GGA-PBEsol predicts that cubic CTi2 has a density of states within about 0.4 eV of the Fermi level of 0.528 states/eV per atom. r²SCAN predicts that a Ga-for-Zn substitution in cubic Nb3Zn (space group #223) (site fraction 1/8) has a density of states within about 0.4 eV of the Fermi level of 1.189 states/eV per atom. optB88-vdW predicts that a Hf-for-La substitution in orthorhombic FeLaO3 (space group #62) (site fraction 1/8) has a density of states within about 0.4 eV of the Fermi level of 0.621 states/eV per atom, a spin polarisation near the Fermi level of -53.36 %, a net spin moment of the cell of 30.42 μB and a largest spin moment on one atom of 3.410 μB. GGA-PBEsol predicts that a neutral Zn antisite on the Ti site in tetragonal NbTi2Zn (space group #123) (32 atoms per supercell) has a density of states within about 0.4 eV of the Fermi level of 1.020 states/eV per atom. GGA-PBEsol gives a Cd-for-Al substitution in AlCV2 MAX phase (site fraction 1/8) a density of states within about 0.4 eV of the Fermi level of 0.560 states/eV per atom. r2SCAN+D3(BJ)-ATM+SOC predicts that the neutral Ag vacancy in tetragonal Ag2PtY (space group #139) (36 atoms per supercell) has a density of states within about 0.4 eV of the Fermi level of 0.304 states/eV per atom. r²SCAN gives CaLa3Te4 (space group P63/mmc) a density of states within about 0.4 eV of the Fermi level of 0.571 states/eV per atom. LDA gives Fe3Co4NiB4 (space group Cmm2) a density of states within about 0.4 eV of the Fermi level of 0.825 states/eV per atom, a spin polarisation near the Fermi level of -42.66 % and a largest spin moment on one atom of 2.193 μB. HSE predicts that the neutral Cs vacancy in monoclinic CsPdTe (space group #12) (36 atoms per supercell) has a density of states within about 0.4 eV of the Fermi level of 0.266 states/eV per atom. r²SCAN predicts that a Sn-for-In substitution (site 2 of 2) in tetragonal In3Mg12Pt (space group #123) (site fraction 1/6) has a density of states within about 0.4 eV of the Fermi level of 0.380 states/eV per atom. GGA-PBEsol predicts that Cr substituting for Fe in Mn3FeP2 (space group Pm) (1 in 4) (remark: doubtful: it relaxed to a cell whose proportions differ from the given one's by over 8%) has a density of states within about 0.4 eV of the Fermi level of 0.853 states/eV per atom, a spin polarisation near the Fermi level of 1.97 %, a net spin moment of the cell of 0.933 μB and a largest spin moment on one atom of 2.334 μB. r2SCAN+SOC gives a neutral La vacancy in LaPd7 (space group Fm-3m) (32-atom cell) (remark: doubtful) a density of states within about 0.4 eV of the Fermi level of 1.135 states/eV per atom. HSE12s predicts that a Cd-for-Sn substitution in hexagonal Ca3CoIn3Sn2 (space group #189) (site fraction 1/6) (remark: doubtful: it relaxed to a cell whose proportions differ from the given one's by over 8%) has a density of states within about 0.4 eV of the Fermi level of 0.435 states/eV per atom. MS-B86bl predicts that the neutral Ir vacancy in cubic IrPd7 (space group #225) (32 atoms per supercell) has a density of states within about 0.4 eV of the Fermi level of 1.606 states/eV per atom. SOGGA predicts that the neutral Ti vacancy (15-fold site) in hexagonal Pt3Ti5 (space group #193) (32 atoms per supercell) has a density of states within about 0.4 eV of the Fermi level of 1.192 states/eV per atom. HSE predicts that the neutral O interstitial in trigonal Cu2Mg3Rh (space group #164) (36 atoms per supercell) has a density of states within about 0.4 eV of the Fermi level of 0.306 states/eV per atom.